Calculated properties

Compound; Space group; System; Theory; Remark; Energy of cleavage [J m-2]
monoclinic Cl3Ga4N3; Cm, monoclinic; free-standing 2D crystal, 2 monolayers; PBE+D3(BJ); -; 0.26
CaAsTe3; R-3; sheet, 1 layer; PBE+D3(BJ); -; 0.30
monoclinic YLuCl6 (yttrium lutetium chloride); C2, monoclinic; free-standing 2D crystal, 2 monolayers; PET-MAD-S 1.6+D3(BJ) (machine-learned potential); -; 0.17
BiSbSTe2; R3m; sheet, 3 layers; MACE-MPA-0+D3(BJ) (machine-learned potential); -; 0.48
monoclinic ZrTiSe4 (zirconium titanium selenide); P2/m, monoclinic; free-standing 2D crystal, 2 monolayers; LDA; -; 0.28
orthorhombic WMoTe4 (tungsten molybdenum telluride); Pmn2_1, orthorhombic; free-standing 2D crystal, layer count 1; PBE+D3(BJ); -; 0.57
orthorhombic chromium(III) oxychloride; Pmmn, orthorhombic; free-standing 2D crystal, layer count 1; rev-vdW-DF2; -; 0.22
rhombohedral Sb2SeTe2; R3m, rhombohedral; free-standing 2D crystal, 2 monolayers; PBE+D4; -; 0.49
InGaSe2; P3m1; sheet, 2 layers; PET-OMat-S+D3(BJ) (machine-learned potential); -; 0.33
Cd2AsI; P3m1; sheet, 2 layers; LDA; -; 0.20
monoclinic molybdenum diselenide; P2_1/m, monoclinic; free-standing 2D crystal, 4 monolayers; r²SCAN+D3(BJ); -; 0.43
rhombohedral BiSbSeTe2; R3m, rhombohedral; free-standing 2D crystal, 2 monolayers; LDA+SOC; doubtful: it includes the strain energy of another functional's geometry; 0.38
monoclinic HfSSe; P2/m, monoclinic; free-standing 2D crystal, 4 monolayers; SevenNet-0+D3(BJ) (machine-learned potential); -; 0.44
alpha-V2O5; Pmmn; sheet, 1 layer; r²SCAN+rVV10; -; 0.47
hexagonal InGaTe2 (indium gallium telluride); P6_3mc, hexagonal; free-standing 2D crystal, layer count 1; PBE+D3(BJ); -; 0.30
trigonal SeTeZr; P3m1, trigonal; free-standing 2D crystal, 2 monolayers; PBE+D3(BJ); -; 0.52